First-principles data

Q: What does r2SCAN with HSE06 band edges give for the point defect $\mathrm{O_{As}}$ in GaAs (remark: spin-orbit coupling matters here, and is left out; a charge may not be stable; this method missed its lab check)?
A: The (+/0) donor level above the valence band is 0.87 eV, the donor ionization energy (+/0) is 0.49 eV, the acceptor ionization energy (0/-) is 0.93 eV and the (0/-) acceptor level below the conduction band is 0.43 eV.
Measurements on GaAs (F-43m) find a defect level below the conduction band of 0.17 eV (for O, donor) and a defect level below the conduction band of 825 meV (for O, deep acceptor, O on As site (EL-0)).

Task: estimate the HSE06 result for the point defect $\mathrm{N_{i}}$ in A-La$_2$O$_3$ (remark: a lower state may be missing; r2SCAN misplaces the host's 4f levels; the host's gap may be too narrow; this method missed its lab check).
Answer: (3+/2+) triple donor level above the valence band 1.20 eV, (3+/2+) triple donor level below the conduction band 4.07 eV, (2+/+) double donor level above the valence band 1.65 eV, (2+/+) double donor level below the conduction band 3.62 eV, (+/0) donor level above the valence band 2.28 eV and donor ionization energy (+/0) 2.99 eV

Task: estimate the HSE06 result for a single Ti adatom on a suspended As monolayer with the buckled hexagonal structure (remark: such values missed their lab check).
Answer: acceptor ionization energy (0/-) 2.00 eV, (0/-) acceptor level below the conduction band 0.27 eV and (0/-1) transition level referenced to vacuum -3.86 eV

Q: What does HSE06 give for the $\mathrm{As_{C}}$-$\mathrm{N_{C}}$ associate in C in Fd$\bar{3}$m, No. 227 (in its lowest form at each charge) (remark: the pair may not be bound)?
A: The (2+/+) double donor level above the valence band is 2.36 eV, the ∂(ε(+2/+1) − E$_{VBM}$)/∂P is 10 meV/GPa and the d[E$_C$ − ε(+2/+1)]/dP is -5 meV/GPa.

Task: estimate the HISS result for P on O's site in MgO in Fm-3m (net spin 0 μB at charge +3 and 1 μB at charge +2) (remark: it has rearranged away from the named sites; one charge is never the lowest (negative U); this method missed its lab check).
Answer: (3+/2+) triple donor level above the valence band 3.18 eV and (3+/2+) triple donor level below the conduction band 4.63 eV

Q: What does HSE06 give for a vacancy of Si in zinc-blende SiGe in F-43m (an ordered alloy, net spin 1 μB at charge +1 and 0 μB at charge 0) (remark: the spin is unsure)?
A: The (+/0) donor level above the valence band is 0.09 eV and the donor ionization energy (+/0) is 1.00 eV.

Q: What does HSE06 give for the point defect $\mathrm{Pt_{Si}}$ in β-Si$_3$N$_4$ (net spin 0 μB at charge 0 and 1 μB at charge -1)?
A: The acceptor ionization energy (0/-) is 2.06 eV and the (0/-) acceptor level below the conduction band is 3.71 eV.

Q: What does DD-r2SCAN give for the point defect $\mathrm{Al_{C}}$ in 4H-SiC (in its lowest form at each charge) (remark: the same atoms are lower as another defect; the spin is unsure; not checked against measurements)?
A: The (+/0) donor level above the valence band is 1.59 eV, the ∂(ε(+1/0) − E$_{VBM}$)/∂P is 9 meV/GPa and the d[E$_C$ − ε(+1/0)]/dP is -6 meV/GPa.

Task: estimate the r2SCAN with HSE06 band edges result for the point defect $\mathrm{La_{Ge}}$ in GeSi$_3$ in P$\bar{4}$m2, No. 115 (an ordered alloy) (remark: less sure for a partly filled d or f shell; a charge may not be stable; this method missed its lab check).
Answer: (+/0) donor level above the valence band 0.48 eV, donor ionization energy (+/0) 0.44 eV, acceptor ionization energy (0/-) 0.49 eV and (0/-) acceptor level below the conduction band 0.44 eV

Q: What does r2SCAN with HSE06 band edges give for the point defect $\mathrm{Sb_{Al}}$ in YAl$_3$N$_4$ in Cm, No. 8 (an ordered alloy, on the 2a site with 4 N neighbours at a mean 1.96 Å) (remark: the host's gap may be too narrow)?
A: The (0/2-) transition level above the valence band is 2.87 eV and the (0/2-) transition level below the conduction band is 0.84 eV.

Task: estimate the DD-RSH-CAM result for the point defect $\mathrm{P_{O}}$ in β-Ga$_2$O$_3$ (on the 4i site with 3 Ga neighbours at a mean 1.87 Å) (remark: the host's gap may be too wide; this method missed its lab check).
Answer: (+/-) transition level above the valence band 4.87 eV and (+/-) transition level below the conduction band 0.87 eV

Q: What does rev-vdW-DF2 give for substitutional vanadium at the Hf site in free-standing monolayer 1T-HfS$_2$ (remark: such values missed their lab check)?
A: The (2+/0) transition level above the valence band is -0.52 eV, the (2+/0) transition level below the conduction band is 1.74 eV and the (+2/0) transition level referenced to vacuum is -7.04 eV.

Task: estimate the DD-RSH-CAM + a hydrogenic model with r2SCAN's band mass result for the point defect $\mathrm{S_{N}}$ in InAl$_7$N$_8$ in Cm, No. 8 (an ordered alloy, on the 2a site with 4 Al neighbours at a mean 1.94 Å) (remark: this method missed its lab check).
Answer: (+/0) donor level above the valence band 5.17 eV and donor ionization energy (+/0) 0.05 eV

Task: estimate the rev-vdW-DF2 result for C_Se in free-standing puckered monolayer SnSe (remark: an unsure charge correction; its spin or shape changed in this method; such values missed their lab check).
Answer: (2+/0) transition level above the valence band -0.29 eV, (2+/0) transition level below the conduction band 1.30 eV and (+2/0) transition level referenced to vacuum -4.83 eV

Q: What does r2SCAN with HSE06 band edges give for interstitial F in FeSi-type RuSi in P213 (remark: an unsure finite-size correction; a level near a band edge may be too shallow; a lower state may be missing; spin-orbit coupling matters here, and is left out; may be too deep; only probably shallow; this method missed its lab check)?
A: The (+/0) donor level above the valence band is 0.62 eV and the donor ionization energy (+/0) is 0.12 eV.

Task: estimate the dielectric-dependent range-separated hybrid r2SCAN result for N_Se in free-standing puckered monolayer GeSe (remark: such values missed their lab check).
Answer: (+/0) donor level above the valence band 0.20 eV, donor ionization energy (+/0) 2.45 eV, (+1/0) transition level referenced to vacuum -5.31 eV, acceptor ionization energy (0/-) 0.89 eV, (0/-) acceptor level below the conduction band 1.76 eV and (0/-1) transition level referenced to vacuum -4.62 eV

Q: What does r2SCAN with HSE06 band edges give for the point defect $\mathrm{Na_{i}}$ in bixbyite Sc$_2$O$_3$ (remark: a lower state may be missing; the carriers may be the host's own; the host's gap may be too narrow; the carriers probably lie mostly on the host's atoms)?
A: The (+/0) donor level above the valence band is 4.92 eV and the donor ionization energy (+/0) is 0.77 eV.

Task: estimate the r2SCAN+rVV10 result for Y adatom on free-standing monolayer 2H-MoTe$_2$ (remark: such values missed their lab check).
Answer: (2+/+) double donor level above the valence band -0.02 eV, (2+/+) double donor level below the conduction band 1.19 eV, (+2/+1) transition level referenced to vacuum -5.09 eV, (+/0) donor level above the valence band 0.71 eV, donor ionization energy (+/0) 0.46 eV and (+1/0) transition level referenced to vacuum -4.36 eV

Task: estimate the r²SCAN result for an Sr atom inserted into amorphous Al$_2$O$_3$ (mean over cells' lowest sites) (remark: not checked against measurements; a learned potential made the glass; charge or spin leaves the guest in some cells; a charge between them is left out, as it didn't stay on the guest).
Answer: (2+/0) transition level above the valence band 3.81 eV

Task: estimate the r²SCAN result for the point defect $\mathrm{Ir_{Si}}$ in quartz (SiO$_2$) in P3$_2$21, No. 154 (net spin 2 μB at charge -1 and 1 μB at charge -2) (remark: this method missed its lab check).
Answer: (-/2-) double acceptor level above the valence band 5.64 eV and (-/2-) double acceptor level below the conduction band 0.97 eV

Q: What does G₀W₀@r2SCAN + r2SCAN+rVV10 relaxation energies give for the point defect $\mathrm{Ru_{Mo}}$ in 2H-MoS$_2$ (remark: less sure for a partly filled d or f shell; not converged with the cell's size; not checked against measurements)?
A: The (+/0) donor level above the valence band is 0.48 eV.

Q: What does HSE06 give for the point defect $\mathrm{N_{O}}$ in tetragonal HfO$_2$ (remark: a charge may not be stable; the host's gap may be too narrow; not checked against measurements)?
A: The (4+/3+) transition level above the valence band is 1.95 eV and the (4+/3+) transition level below the conduction band is 4.36 eV.

Task: estimate the r²SCAN result for the point defect $\mathrm{Co_{i}}$ in corundum (Al$_2$O$_3$) (net spin 1 μB at charge 0 and 0 μB at charge -1) (remark: one charge is never the lowest (negative U); this method missed its lab check).
Answer: acceptor ionization energy (0/-) 6.11 eV and (0/-) acceptor level below the conduction band 1.04 eV

Q: What does r2SCAN+rVV10+SOC give for iodine ad-atom on a free-standing single sheet of hexagonal BN (remark: such values missed their lab check)?
A: The (+/0) donor level above the valence band is -0.92 eV, the (+1/0) transition level referenced to vacuum is -6.96 eV, the acceptor ionization energy (0/-) is 2.33 eV and the (0/-1) transition level referenced to vacuum is -3.71 eV.

Task: estimate the DD-RSH-CAM result for the point defect $\mathrm{Si_{i}}$ in ZnInGaO$_4$ in R3m, No. 160 (remark: a lower state may be missing; the guest may have taken a host atom's site; a less sure level; the host's gap may be too wide; this method missed its lab check).
Answer: (3+/2+) triple donor level above the valence band 4.01 eV and (3+/2+) triple donor level below the conduction band 0.45 eV

Task: estimate the DD-PBE0 on r2SCAN geometries result for an extra In atom in amorphous Al3O3N (mean over cells' lowest sites) (remark: not checked against measurements; a learned potential made the glass).
Answer: (3+/+) transition level above the valence band 3.10 eV

Task: estimate the HSE06 result for the point defect $\mathrm{S_{O}}$ in rutile SnO$_2$ (remark: an unsure finite-size correction; the host's gap may be too narrow).
Answer: (6+/4+) transition level above the valence band 1.05 eV and (6+/4+) transition level below the conduction band 1.82 eV

Q: What does r²SCAN give for the $\mathrm{Sc_{Ga}}$-$\mathrm{Va_{N}}$ associate in GaN (net spin 1 μB at charge 0 and 2 μB at charge -1) (remark: the spin is unsure; one charge would lose its carrier to a band; this method missed its lab check)?
A: The acceptor ionization energy (0/-) is 2.50 eV and the (0/-) acceptor level below the conduction band is -0.13 eV.

Q: What does HSE06 give for the $\mathrm{B_{In}}$-$\mathrm{H_{i}}$ associate in InP (in its lowest form at each charge)?
A: The (+/-) transition level above the valence band is 1.03 eV, the ∂(ε(+1/-1) − E$_{VBM}$)/∂P is -29 meV/GPa and the d[E$_C$ − ε(+1/-1)]/dP is 118 meV/GPa.

Task: estimate the DD-PBE0 on r2SCAN geometries result for molybdenum interstitial in amorphous hydrogenated silicon, 10 at.% hydrogen (mean over cells' lowest sites) (remark: not checked against measurements; a learned potential made the glass; charge or spin leaves the guest in some cells; an electronic state is unsure).
Answer: (2+/+) double donor level above the valence band 0.40 eV and (+/0) donor level above the valence band 0.61 eV

Q: What does dielectric-dependent range-separated hybrid r2SCAN give for freestanding 1T-SnS$_2$ monolayer with one Pd adatom (remark: such values missed their lab check)?
A: The (2+/+) double donor level above the valence band is 0.79 eV, the (2+/+) double donor level below the conduction band is 2.79 eV, the (+2/+1) transition level referenced to vacuum is -7.23 eV, the (+/0) donor level above the valence band is 1.43 eV, the donor ionization energy (+/0) is 2.15 eV and the (+1/0) transition level referenced to vacuum is -6.59 eV.

Q: What does HSE06 give for the point defect $\mathrm{Cl_{F}}$ in α-AlF$_3$ (remark: the host's gap may be too narrow)?
A: The (+/0) donor level above the valence band is 2.29 eV and the donor ionization energy (+/0) is 8.24 eV.